Calculated properties

Sn$_3$Ca$_5$ (space group I4/mcm, tetragonal) / r2SCAN / theoretical band gap with spin-orbit coupling: 0.00 eV
Ca2IrGa6 (space group C2/m) / r2SCAN / theoretical band gap with spin-orbit coupling: 0.00 eV
Pt$_5$FeMg$_2$ (space group Pbam, orthorhombic) / r2SCAN / theoretical band gap with spin-orbit coupling: 0.00 eV
Sn$_4$BiS$_5$ (space group I4, tetragonal) / r2SCAN+rVV10 / theoretical band gap with spin-orbit coupling: 0.00 eV